Compound  System  Theory  Remark  Isotropic component of the ⁶⁹Ga hyperfine coupling tensor [MHz]  Principal hyperfine parameter Aii(⁶⁹Ga), smallest by absolute value [MHz]  ⁶⁹Ga hyperfine principal value (intermediate in magnitude) [MHz]  ⁶⁹Ga hyperfine principal value (largest in magnitude) [MHz]
a-Ga-Zn-O (cation ratio Ga:Zn = 2:1)  Ga atom (neighbours O at 1.84, 1.86 and 1.87 Å; H at 1.60 Å; nearest metal Zn at 3.06 Å; 1.6 Å from the defect) at an O vacancy holding one H (charge 0; as H on metal; the missing O was bonded to 2 Ga and 1 Zn; nearest metals Ga at 1.8 Å, Ga at 2.0 Å, Zn at 2.4 Å, Ga at 3.6 Å and Ga at 3.6 Å)  r2SCAN  not checked against measurements; a learned potential made the glass; it may ionize in a larger cell; this method's Ga and In couplings were 30 to 70% too small in two measured radicals; the isotropic part lacks core polarization; this form is never the stable one in HSE06  700  679  679  741